Calculations on K$_2$ZnS$_2$ (Ibam, No. 72) with r2SCAN+rVV10 yield an elongation of the equilibrium shape of 1.31, a flatness of the equilibrium shape of 1.21, a share of the equilibrium shape on its main form of face of 32 %, a mean surface energy of the equilibrium shape of 0.402 J/m², a formation energy of a 5 nm particle of -1.187 eV per atom and a sphericity of the equilibrium shape of 0.90.
With r2SCAN meta-GGA, we obtain for CrB-type ScSi an elongation of the equilibrium shape of 1.11, a flatness of the equilibrium shape of 1.02, a share of the equilibrium shape on its main form of face of 66 %, a mean surface energy of the equilibrium shape of 1.29 J/m², a formation energy of a 5 nm particle of -0.671 eV per atom and a sphericity of the equilibrium shape of 0.88.
Calculations on K$_4$ZnAs$_2$ (R-3m, No. 166) with r2SCAN+rVV10 yield an elongation of the equilibrium shape of 1, a flatness of the equilibrium shape of 1.13, a share of the equilibrium shape on its main form of face of 64 %, a mean surface energy of the equilibrium shape of 0.25 J/m², a formation energy of a 5 nm particle of -0.491 eV per atom and a sphericity of the equilibrium shape of 0.84.
Calculations on Sc$_2$N (R-3m, No. 166) with r2SCAN meta-GGA yield an elongation of the equilibrium shape of 1, a flatness of the equilibrium shape of 1.11, a mean surface energy of the equilibrium shape of 1.364 J/m² and a formation energy of a 5 nm particle of -1.229 eV per atom.
Calculations on Ta$_3$Al (Cmcm, No. 63) with r2SCAN meta-GGA yield an elongation of the equilibrium shape of 1.07, a flatness of the equilibrium shape of 1.01, a share of the equilibrium shape on its main form of face of 30 %, a mean surface energy of the equilibrium shape of 2.51 J/m², a formation energy of a 5 nm particle of 0.151 eV per atom and a sphericity of the equilibrium shape of 0.95.
Calculations on GdCuBr (P-3m1, No. 164) with r2SCAN+rVV10 yield an elongation of the equilibrium shape of 1, a flatness of the equilibrium shape of 6.82, a share of the equilibrium shape on its main form of face of 78 %, a mean surface energy of the equilibrium shape of 0.29 J/m², a formation energy of a 5 nm particle of -0.957 eV per atom and a sphericity of the equilibrium shape of 0.54.
With r2SCAN meta-GGA, we obtain for ZrGeSi (Cmcm) an elongation of the equilibrium shape of 1.01, a flatness of the equilibrium shape of 1.22, a share of the equilibrium shape on its main form of face of 27 %, a mean surface energy of the equilibrium shape of 1.389 J/m², a formation energy of a 5 nm particle of -0.453 eV per atom and a sphericity of the equilibrium shape of 0.95.
With r2SCAN meta-GGA, we obtain for Zr2V6Sb9 (P4/nmm) an elongation of the equilibrium shape of 1, a flatness of the equilibrium shape of 1.295, a share of the equilibrium shape on its main form of face of 24 %, a mean surface energy of the equilibrium shape of 0.93 J/m², a formation energy of a 5 nm particle of -0.193 eV per atom and a sphericity of the equilibrium shape of 0.94.
Calculations on La$_2$Al$_2$Ge (Cmcm, No. 63) with r2SCAN+rVV10 yield an elongation of the equilibrium shape of 1.14, a flatness of the equilibrium shape of 1.41, a share of the equilibrium shape on its main form of face of 47 %, a mean surface energy of the equilibrium shape of 0.998 J/m², a formation energy of a 5 nm particle of -0.509 eV per atom and a sphericity of the equilibrium shape of 0.88.
With r2SCAN meta-GGA, we obtain for Y$_2$ReC$_2$ (Pnma, No. 62) an elongation of the equilibrium shape of 1.07, a flatness of the equilibrium shape of 1.102, a share of the equilibrium shape on its main form of face of 37 %, a mean surface energy of the equilibrium shape of 1.75 J/m², a formation energy of a 5 nm particle of -0.313 eV per atom and a sphericity of the equilibrium shape of 0.92.
Calculations on In$_2$BiSb (I-42d, No. 122) with r2SCAN+rVV10 yield an elongation of the equilibrium shape of 1.01, a flatness of the equilibrium shape of 1, a share of the equilibrium shape on its main form of face of 53 %, a mean surface energy of the equilibrium shape of 0.50 J/m², a formation energy of a 5 nm particle of 0.026 eV per atom and a sphericity of the equilibrium shape of 0.94.
With r2SCAN+rVV10, we obtain for LaMg$_3$Ag$_2$ (P6/mmm, No. 191) an elongation of the equilibrium shape of 1.02, a flatness of the equilibrium shape of 1, a share of the equilibrium shape on its main form of face of 25 %, a mean surface energy of the equilibrium shape of 1.074 J/m², a formation energy of a 5 nm particle of -0.023 eV per atom and a sphericity of the equilibrium shape of 0.97.
Calculations on Ce$_3$Cr$_2$N$_6$ (I4/mmm, No. 139) with r2SCAN meta-GGA yield an elongation of the equilibrium shape of 1.09, a flatness of the equilibrium shape of 1, a share of the equilibrium shape on its main form of face of 28 %, a mean surface energy of the equilibrium shape of 1.35 J/m², a formation energy of a 5 nm particle of -1.211 eV per atom and a sphericity of the equilibrium shape of 0.97.
Calculations on MnGe2O6 (P42/mnm) with r2SCAN+U yield an elongation of the equilibrium shape of 1.66, a flatness of the equilibrium shape of 1, a mean surface energy of the equilibrium shape of 1.39 J/m², a formation energy of a 5 nm particle of -1.784 eV per atom and a sphericity of the equilibrium shape of 0.91.
Calculations on FeCoSn$_4$ (I422, No. 97) with r2SCAN meta-GGA yield an elongation of the equilibrium shape of 1, a flatness of the equilibrium shape of 1.022, a share of the equilibrium shape on its main form of face of 37 %, a mean surface energy of the equilibrium shape of 0.63 J/m², a formation energy of a 5 nm particle of 0.236 eV per atom and a sphericity of the equilibrium shape of 0.94.
Calculations on BaMg$_4$Si$_3$ (P4/mmm, No. 123) with r2SCAN+rVV10 yield an elongation of the equilibrium shape of 1, a flatness of the equilibrium shape of 1.144, a share of the equilibrium shape on its main form of face of 42 %, a mean surface energy of the equilibrium shape of 0.93 J/m², a formation energy of a 5 nm particle of -0.179 eV per atom and a sphericity of the equilibrium shape of 0.93.